First-principles data

[PET-OMAD-S (machine-learned potential)] monoclinic Cu3SrBa2O6 in C2/m, no. 12, +2.4% biaxial strain in (100), no Poisson relaxation: energy difference ΔE with respect to the unstrained lattice = 13.77 meV/atom, half-trace of the in-plane stress tensor (compression negative) = 6.097 GPa
[SevenNet-0 (machine-learned potential)] Au in Fm-3m, +1.5% biaxial strain in the (111) plane: energy difference ΔE with respect to the unstrained lattice = 1.257 meV/atom, half-trace of the in-plane stress tensor (compression negative) = 0.772 GPa
[SevenNet-l3i5 (machine-learned potential)] monoclinic CdLi2SiSe2STe in Cm, no. 8, (001)-plane biaxial strain: +1.6%: energy difference ΔE with respect to the unstrained lattice = 1.696 meV/atom, half-trace of the in-plane stress tensor (compression negative) = 0.666 GPa
[PBEsol] Ti2Pt2GeSi in P-4m2, +1.2% biaxial strain in the (001) plane: energy difference ΔE with respect to the unstrained lattice = 2.865 meV/atom, half-trace of the in-plane stress tensor (compression negative) = 2.431 GPa
[r²SCAN+D3(BJ)] rhombohedral PtN2O2 in R-3m, no. 166, +4.5% biaxial strain in (0001), no Poisson relaxation: energy difference ΔE with respect to the unstrained lattice = 39.94 meV/atom, half-trace of the in-plane stress tensor (compression negative) = 10.30 GPa
[r²SCAN+rVV10] tetragonal ZnHg2Cd2S5 in I-4m2, no. 119, (001)-plane biaxial strain: -1.5%: energy difference ΔE with respect to the unstrained lattice = 1.685 meV/atom, half-trace of the in-plane stress tensor (compression negative) = -0.763 GPa
[MACE-MPA-0 (machine-learned potential)] triclinic KB3S5 in P1, no. 1, -1.2% uniaxial deformation along [010]: energy difference ΔE with respect to the unstrained lattice = 1.332 meV/atom, σ (uniaxial, tension positive) = -1.420 GPa
[MACE-MPA-0 (machine-learned potential)] Si-III, under +3.6% shear between [001] and [110]: energy difference ΔE with respect to the unstrained lattice = 3.911 meV/atom, shear stress component = 1.867 GPa